Computed values

1. SiO2 on (001) silicon under 1.5% in-plane biaxial compression, Si atom (bonded to 1 H at 1.60 Å and 3 Si at 2.32 to 2.33 Å; bonded to the added H; 8.7 Å into the Si from the interface) at interstitial H (charge +1; 8.1 Å into the Si from the interface) in a stack: HSE06 ΔSCF (remark: atoms' shifts narrowly missed their lab check; one small model of the interface; the frozen core made Si's shifts 12% too large in test molecules) defect-induced shift in the Si 2p binding energy of the same atom 1.13 eV